| Crystal | Case | Theory | Remark | Result |
|---|---|---|---|---|
| bare Pt(111) | one impact of a neutral 4 eV Xe atom, incident at 45° from the normal, on a line that passes 1.17 Å from Pt at the top and 1.94 Å from Pt at the top, slab at 0 K, depths below the host's highest atom, negative above it | r²SCAN molecular dynamics | one trajectory, not a mean | distance from the projectile to its nearest atom (at 1.3 fs) 4.47 Å; distance from the projectile to its nearest atom (at 27.2 fs) 4.04 Å; distance from the projectile to its nearest atom (at 53.6 fs) 3.57 Å; distance from the projectile to its nearest atom (at 80.2 fs) 3.15 Å; distance from the projectile to its nearest atom (at 107.7 fs) 2.80 Å; distance from the projectile to its nearest atom (at 137.3 fs) 2.35 Å |
| Si(100)-(2×1) surface with all dimers doubly occupied by Cl (one per dimer atom) | one impact of a neutral 25 eV Ar atom, incident along the normal, on a line that passes 0.51 Å from Cl 1.9 Å above the top and 0.27 Å from Si at the top, slab at 0 K, depths below the host's highest atom, negative above it | r²SCAN molecular dynamics | one trajectory, not a mean | distance from the projectile to its nearest atom (at 45.9 fs) 2.81 Å; distance from the projectile to its nearest atom (at 63.7 fs) 2.45 Å; distance from the projectile to its nearest atom (at 87.9 fs) 2.86 Å; distance from the projectile to its nearest atom (at 116 fs) 2.75 Å; distance from the projectile to its nearest atom (at 200 fs) 3.55 Å; distance from the projectile to its nearest atom (at 242 fs) 3.91 Å |
| bare (100) face of W | one impact of a neutral 15 eV He atom, incident along the normal, on a line that passes 1.45 Å from W at the top and 1.35 Å from W 1.5 Å below the top, slab at 0 K, depths below the host's highest atom, negative above it | r²SCAN molecular dynamics | one trajectory, not a mean | distance from the projectile to its nearest atom (at 16.2 fs) 1.55 Å; distance from the projectile to its nearest atom (at 19.6 fs) 1.47 Å; distance from the projectile to its nearest atom (at 27.5 fs) 1.22 Å; distance from the projectile to its nearest atom (at 45.3 fs) 1.68 Å; distance from the projectile to its nearest atom (at 85.5 fs) 1.45 Å; distance from the projectile to its nearest atom (at 164.5 fs) 1.80 Å |